DFT results

formula  symmetry  system  functional  remark  result
monoclinic Fe2Ni3Rh4  C2/m, #12  -  r2SCAN + SOC  -  orbital magnetic moment of iron with spins along [1 0 −0.70] 0.065 Bohr magnetons; orbital magnetic moment of iron with spins along [0.44 0 1] 0.061 Bohr magnetons
CdAu2F12  C2/c  197Au Mössbauer spectrum  r²SCAN  -  quadrupole splitting ΔEQ of Au -0.28 mm/s; Vzz at the Au nucleus -2.59 ×10²¹ V/m²; EFG asymmetry parameter η at the Au site 0.48
tetragonal NbV2Sn  P4/mmm, #123  -  r²SCAN  The state that began with all its spins parallel has moments of quite other sizes, and lies 58 meV per spin above this order in r2SCAN, which is far more than in the model. So its spins don't follow the model, and none of these values can be relied on  Curie–Weiss temperature 606 K
monoclinic La2CdRhO6  P21/c, #14  -  r2SCAN shifted to the HSE06 gap  -  589 nm absorption coefficient due to k-conserving transitions 4.1 per μm
rhombohedral La6AuN  R-3, #148  197Au Mössbauer spectrum  r²SCAN  -  quadrupole splitting ΔEQ of Au 1.19 mm/s; Vzz at the Au nucleus 11.2 ×10²¹ V/m²; EFG asymmetry parameter η at the Au site 0.00
Sr2Ca  Cm  -  r²SCAN  -  Fermi-level density of states 0.35 per eV per atom
FeIr4Al3  P4/mmm  -  r²SCAN  -  universal anisotropic index 0.41
tetragonal RbAu4In2  I4/mcm, #140  -  r²SCAN  -  abs(CQ) for Au 265 MHz; highest Au NQR frequency 151 MHz